Calculated properties

| formula | symmetry | functional | calculated E_g [eV] |
|---|---|---|---|
| Ba4BiO6 | #167 | MS-PBEl | 0.0 |
| RhCu5 | #65 | DFT-PBEsol | 0.0 |
| ordered Cs0.5Rb0.5PbBr3 | #123 | DFT (LDA) | 1.5 |
| K5HF4 | R-3m | DFT-r2SCAN | 3.9 |